DFT results

Calculations on Cs2 Cu3 F12 Hf1 in R-3m with hybrid DFT (HSE06) (remark: not the ground state) yield a theoretical HOMO-LUMO energy gap ΔE_HL of 4.246 eV and a largest local magnetic moment (spin contribution) of 0.846 μB. With DFT (r2SCAN), we obtain for Ni3Si in I4/mmm a cell parameter a of 3.494 Å, a cell parameter along the c axis of 13.68 Å, a calculated density of 8.120 g/cm³, a mean distance to the closest neighbouring atom of 2.430 Å and a minimum distance between any two atoms of 2.422 Å. Experiment gives Ni3Si (cubic, Pm-3m) a density of 7.9 g/cm³. With DFT (r2SCAN), we obtain for Cu2 Mo1 Ni1 in P4mm a DOS within ~0.2 eV of E_F of 0.672 states/eV per atom and a Fermi-surface average of v_F of 3.693 10⁵ m/s. Calculations on an antimony dopant on a lead site (SbPb) (site 1 of 2) in Pb3 Se4 Sn1 in Pmn2_1 (substitution level 1/12) with r²SCAN+rVV10+SOC (remark: doubtful: it includes the strain energy of another functional's geometry) yield a substitution energy of 1.0 eV. With MACE-MPA-0 (machine-learned potential), we obtain for ordered In0.5Ga0.5Al4N2P3 in Cm a heat of formation of -0.6 eV per atom. Calculations on scandium orthovanadate in Cmcm with DFT (r2SCAN) yield a cell parameter a of 5.682 Å, a length of lattice vector b of 8.431 Å and a cell parameter along the c axis of 6.518 Å. Calculations on a neutral Se interstitial in W2TiMoSe8 in Pmm2 (24-atom cell) with r²SCAN+rVV10 (remark: doubtful: the cells may differ in a second way, such as a distortion that only some of them made, so their differences needn't come from the stated change) yield a max. displacement of host atoms of 1.145 Å. With DFT (PBEsol), we obtain for Ir substituting for Al in chalcopyrite CuAlSe2 in I-42d (1 in 10) (remark: doubtful) a substitution energy of 3.7 eV. With PBEsol+SOC, we obtain for the Ba1 Co2 Ge2(100) surface in I4/mmm (film thickness 4.0 Å) (remark: doubtful) a DOS within ~0.2 eV of E_F of 0.948 states/eV per atom and a largest local magnetic moment (spin contribution) of 0.000 μB. Calculations on a neutral hydrogen interstitial defect (H_i) in zinc telluride in P-3m1 (36-atom supercell, Zn-rich conditions) with TM (remark: doubtful: it includes the strain energy of another functional's geometry) yield a ΔE_f of 2.1 eV. With hybrid DFT (HSE06), we obtain for a thin (10-10)-oriented layer of Ir1 La2 (roughly 11 angstroms thick) a work function φ of 2.5 eV. Calculations on a boron dopant on a carbon site (BC) (site 2 of 2) in C1 Mo1 Ti1 in R3m (substitution level 1/8) with MS-PBEl yield a DOS within ~0.4 eV of E_F of 0.722 states/eV per atom. Calculations on Ba2Nb2O7 in C2/m with hybrid DFT (HSE06) yield a theoretical min. direct gap of 5.865 eV. Calculations on a neutral N vacancy (site 1 of 3) in HfNb5C3N3 in P3m1 (48-atom cell) with hybrid DFT (HSE06) yield a DOS within ~0.4 eV of E_F of 0.275 states/eV per atom. Calculations on Cr1 Fe2 V1 in F-43m with WC yield a DOS within ~0.4 eV of E_F of 1.077 states/eV per atom, a spin polarization near the Fermi level of 23.42 % and a largest local magnetic moment (spin contribution) of 1.788 μB. Calculations on the (110) surface of Mn2IrSi in F-43m (8.1 Å film) with DFT (PBEsol) (remark: doubtful) yield a surface energy γ of 2.5 J/m2.